Calculated properties

With MACE-MPA-0 (machine-learned potential), we obtain for RhCu2 in P-62m (remark: without LO-TO splitting) a highest phonon wavenumber at q = 0 (without LO–TO splitting) of 227 cm^-1. With GGA-PBEsol, we obtain for Al5P4As in I-4m2 an εs of 10.8. With r²SCAN, we obtain for YPt in Cmcm an average volume per atom of 22.1 Å³/atom. With PET-MAD-S 1.6 (machine-learned potential), we obtain for TaNb3C2P2 in P3m1 (remark: without LO-TO splitting) a highest phonon wavenumber at q = 0 (without LO–TO splitting) of 559 cm^-1. Calculations on Ti3C2V in P63/mmc with r2SCAN+SOC yield a DOS near EF (about ±0.4 eV) of 0.698 states/eV per atom. Calculations on Sc2Ru3Ga in Cmmm with GGA-PBEsol (remark: without LO-TO splitting) yield a highest phonon wavenumber at q = 0 (without LO–TO splitting) of 272 cm^-1. With HSE, we obtain for In3GaP2Sb2 in C2 (+3% biaxial strain in the (100) plane) an average volume per atom of 29.2 Å³/atom. Calculations on YAg2Al3 in P6/mmm with HSE yield an enthalpy of formation of -0.37 eV per atom. Calculations on SiSn in Cm (at 3 GPa) with r²SCAN (remark: without LO-TO splitting) yield a highest phonon wavenumber at q = 0 (without LO–TO splitting) of 482 cm^-1. Calculations on Al4N3P in Pm with PET-OMat-S (machine-learned potential) yield an enthalpy of formation of -1.02 eV per atom. With PBEsol0, we obtain for Ag2O in Fm-3m (remark: doubtful: the run may have ended in a false, metastable or unconverged electronic or spin state) a calculated direct gap Eg,dir of 0.620 eV. When Ag2O (Pn-3m) is measured, the band gap is 1.4 eV. Calculations on CdSiAs2 in P-4m2 with RPA@r2SCAN yield an enthalpy of formation of -0.07 eV per atom. When CdSiAs2 (I-42d) is measured, the formation enthalpy is -74.5 kJ/mol, or -0.193 eV/atom. Calculations on CdMgSe2 in Pmc21 with HSE yield a density of 4.423 g/cm³, an average nearest-neighbour interatomic distance of 2.598 Å, a cell parameter a of 4.291 Å, a unit cell dimension b of 7.406 Å, a lattice parameter c of 6.963 Å and a mean distance between the magnesium site and the 4 closest atoms of 2.580 Å. With N12, we obtain for CuAgZn2 in Fm-3m a softest optical mode frequency at q = 0 (negative if unstable) of 115.6 cm^-1. Calculations on BeZn2CdSeTe3 in Pm with GGA-PBEsol yield a longitudinal acoustic velocity (polycrystalline average) of 3.876 km/s, an aggregate shear-wave velocity VS of 2.062 km/s and a Debye temperature from elastic constants of 230.4 K. With PET-OMat-S (machine-learned potential), we obtain for CdSc2S4 in P-42m a Hill-averaged shear modulus GH of 10.33 GPa, an E_VRH of 27.48 GPa, an elastic stiffness c11 of 38.44 GPa, an elastic stiffness c12 of 26.30 GPa, an elastic stiffness c13 of 21.09 GPa and an elastic stiffness c33 of 32.08 GPa.